DFT results

When SrLaAl6 (space group Amm2) is calculated with r2SCAN, the magnetic moment per atom is 0.00 μB per atom.
When In2Ge3Te3O18 (space group R32) is calculated with r2SCAN, the magnetic moment per atom is 0.00 μB per atom.
We ran r²SCAN+rVV10 on Sr3Sn4Se7 (space group P2_1/c) and found that its mass per unit volume is 5.28 g/cm3, its energy relative to the most stable decomposition products is 21 meV atom⁻¹ and its energy of cohesion is 4.03 eV atom⁻¹.
When the (0001) surface of Pb2(BO3)I (space group P321) is calculated with r²SCAN+rVV10, the VBM depth below vacuum (semi-local functional) is 6.55 eV and the electron affinity (semilocal DFT) is 3.25 eV.
We ran HSE06 on ZnNiF6 (space group P-31c) and found that its calculated minimum direct band gap is 4.16 eV.
We ran r2SCAN on BaSiAs2 (space group I-4m2) and found that its magnetic moment per atom is 0.00 μB per atom.
When Cs2Ag2SnS4 (space group Pccm) (element: Ag, temperature: 600, vacancies: 0) is calculated with PET-MAD corrected by r²SCAN, by classical dynamics, the logarithm of the silver tracer diffusion coefficient D* (or its upper limit) in the pristine crystal at 600 K is -5.51 log₁₀ of cm²/s and the base-10 logarithm of the silver ion conductivity (or its upper limit) in the pristine crystal at 600 K from molecular dynamics using a DFT-corrected interatomic potential is -0.82 S/cm.
We ran r2SCAN on PbBi2Zn2Ge4O14 (space group C2) and found that its cell volume per atom is 13.6 Å3/atom.
When Gd2ScC2I (space group P-3m1) is calculated with r2SCAN, the cell volume per atom is 20.0 Å3/atom.
We ran PBE on SrLu4Rh5 (space group P4/mmm) and found that its calculated VBM–CBM gap is 0.00 eV.
When ScInSeBr2 (space group Pnma) is calculated with r²SCAN+rVV10, the enthalpy of formation is -1.49 eV atom⁻¹.
When YNiSi (space group P4/nmm) is calculated with r2SCAN, the mass per unit volume is 5.50 g/cm3, the energy relative to the most stable decomposition products is 33 meV atom⁻¹, the energy of cohesion is 5.29 eV atom⁻¹ and the total DOS at the Fermi energy is 0.90 per eV per atom.
When a crystal of WS2 with niobium doping of 10^20.56 per cm³, thermally annealed at 550 °C following 900 °C growth at anion share 1 under hydrogen at 10^−4 bar is calculated with VASP (PBEsol) (remark: hydrogen from H2 or its compound with the anion, whichever gives it the lower chemical potential), the dopant chemical potential relative to saturation is -0.120 eV.
When Si: silicon with 1 B and 1 F added, and 3 Si removed, in charge state −1, structure a322f1 is calculated with r2SCAN, the total energy change from the initial state is 0.01 eV.
When CdF2 (space group P-3m1) is calculated with r²SCAN+rVV10, the enthalpy of formation is -2.39 eV atom⁻¹. As measured, CdF2 (Fm-3m) has a formation enthalpy of -172.5 kcal/mol.
We ran r²SCAN+rVV10 on LaGdBr6 (space group R3) and found that its exfoliation energy (E_exf) is 9.4 meV/Å^2.
When GaP:Be (30% GaAs, [Be] = 10^18.2 cm⁻³, growth temperature 750 °C, anion share 0.4) is calculated with VASP (PBEsol), the log10 of the p-type carrier density in 1/cm³ is 18.11, the E_A − E_V is 0.0335 eV and the dopant chemical potential relative to saturation is -0.836 eV.
We ran r2SCAN on La2OsSiAs (space group C2/m) and found that its enthalpy of formation is -0.96 eV atom⁻¹.
We ran r²SCAN+rVV10 on a CsYZnSe3(010) slab (space group Cmcm) and found that its ionization potential is 3.14 eV.
We ran r2SCAN on Ni3B (space group I-4) and found that its enthalpy of formation is -0.20 eV atom⁻¹. In the lab, Ni3B (orthorhombic, Pnma) shows a formation enthalpy of -88.9 kJ/mol (298 K).
We ran the study of doping limits (r²SCAN, against HSE06's band edges) on Zn2GaSe3Br (space group P1) and found that its p-type doping limit above the VBM is 0.86 eV, its E_C − E_F at the n-type doping limit is 0.92 eV and its min(n-type doping limit below CBM, p-type doping limit above VBM) is 0.86 eV.
When YAcSe2 (space group R-3m) is calculated with r2SCAN, the cell volume per atom is 27.5 Å3/atom.
We ran r²SCAN+rVV10 on InSn2Te4 (space group R-3m) and found that its cell volume per atom is 31.6 Å3/atom.
We ran r2SCAN on KSrBi2O6 (space group Pmc2_1) and found that its enthalpy of formation is -1.66 eV atom⁻¹.
When K2MoO4 (space group P21/c) is calculated with r2SCAN, the self-trapping energy E_ST for electrons is 1.08 eV, the self-trapped electron level depth is 2.34 eV and the Mo-centered electron polaron level depth is 2.34 eV.
When MgSn2O5 (space group Cmcm) is calculated with HSE06, the calculated minimum direct band gap is 3.82 eV.
When KRhAsF (space group P4/mmm) is calculated with r2SCAN, the cell volume per atom is 22.2 Å3/atom.
When Cs2SnF4 (space group I4mm) is calculated with r²SCAN+rVV10, the cell volume per atom is 24.1 Å3/atom.
When Sc3CO2 (space group I4/mmm) is calculated with r2SCAN, the magnetic moment per atom is 0.00 μB per atom.
When Ge, doped with 10^19.35 cm⁻³ Ga, grown at 800 °C is calculated with VASP (PBEsol with hybrid band edges), the log10 of the p-type carrier density in 1/cm³ is 19.35.
When Tl5OBr3 (space group I4/mcm) is calculated with r²SCAN+rVV10, the enthalpy of formation is -0.79 eV atom⁻¹.
We ran r²SCAN+rVV10 on CsSb4O6Cl (space group P6/mmm) and found that its magnetic moment per atom is 0.00 μB per atom.